Simulation summary

When cubic KMnF₃ is calculated with r2SCAN0, the formation energy from the elements is -3.19 eV/atom.
When tetragonal Ba₂Cu₃O₄Cl₂ (space group I4/mmm, tetragonal) is calculated with HSEsol, the formation energy from the elements is -1.72 eV/atom.
We ran HSE06 on monoclinic Ba₂ZnV₂O₈ (space group P2₁/c, monoclinic) and found that its formation energy from the elements is -2.70 eV/atom.
When clinopyroxene CaMgSi₂O₆ is calculated with LAK, the formation energy from the elements is -3.19 eV/atom. Measurements on it find a formation enthalpy of -765.4 kcal/mol (diopside, 298 K).